| Formula | System | Functional | Remark | Result |
|---|---|---|---|---|
| perovskite cell of 8 CaTiO₃ units with co-substitution of 1 Ca by La and 1 Ti by Ga | SG P1, 1 SQS cell, unstressed | r2SCAN+rVV10 | not checked against measurements | mean distance between gallium and its coordinating neighbours 1.979 Å; smallest nearest-neighbor distance around Ga 1.966 Å; ECoN(Ga) 6; maximum Ga displacement from the ideal position 0.03 Å; maximum O displacement from the ideal position 0.48 Å |
| rutile-phase TiO₂ containing 2 Ga in place of Ti and 1 vacant O site per 8 formula units | most stable candidate in the search, 0% biaxially strained (001) layer with monoclinic Cm symmetry | r2SCAN+rVV10 | not checked against measurements | mean distance between gallium and its coordinating neighbours 1.922 Å; smallest nearest-neighbor distance around Ga 1.870 Å; ECoN(Ga) 4.9; maximum Ga displacement from the ideal position 0.37 Å; mean distance between titanium and its coordinating neighbours 1.940 Å; smallest nearest-neighbor distance around Ti 1.745 Å |
| the 180° domain wall on (10-10) in wurtzite Ga0.917B0.083N | the zigzag inversion boundary IDB*, one random arrangement of 216 sites | r2SCAN+rVV10 | - | lav(Ga), domain interior 1.940 Å; lav(B), domain interior 1.651 Å; mean bond length of Ga at the wall 1.933 Å; mean bond length of B at the wall 1.640 Å |
| anatase TiO₂ supercell of 8 formula units with 4 Ga and 4 Ta substituting for Ti | lowest-energy configuration in the search, zero-stress geometry, symmetry P2/c | r2SCAN+rVV10 | not checked against measurements | mean distance between gallium and its coordinating neighbours 1.981 Å; smallest nearest-neighbor distance around Ga 1.935 Å; ECoN(Ga) 5.9; maximum Ga displacement from the ideal position 0.06 Å; mean distance between tantalum and its coordinating neighbours 1.973 Å; smallest nearest-neighbor distance around Ta 1.917 Å |
| 180° domain wall parallel to (21-30) in GaN (wurtzite, P6_3mc) | stepped IDB* (a kink each 2½ cells), propagating through movement of those kinks, under -3% c-plane biaxial strain | r2SCAN+rVV10 | - | lav(Ga), domain interior 1.915 Å; mean bond length of Ga at the wall 1.906 Å; mean Ga bond length at the transition state for domain-wall motion 1.902 Å |
| 180° domain wall parallel to (10-10) in Ga₀.₉₃₅Sc₀.₀₆₅N (wurtzite, P6_3mc) | zigzag inversion domain wall IDB*, one random distribution of the alloying elements, 216 sites in the model | r2SCAN+rVV10 | - | lav(Ga), domain interior 1.948 Å; lav(Sc), domain interior 2.060 Å; mean bond length of Ga at the wall 1.942 Å; mean bond length of Sc at the wall 2.060 Å |
| brookite TiO2 with 4 Ga for Ti and 2 O vacancies in 8 formula units | relaxed to zero stress, lowest-energy configuration sampled, SG P21 | r2SCAN+rVV10 | not checked against measurements; the brookite cell's phonons weren't tested | mean distance between gallium and its coordinating neighbours 1.835 Å; ECoN(Ga) 3.9; mean distance between titanium and its coordinating neighbours 1.944 Å; ECoN(Ti) 5.8 |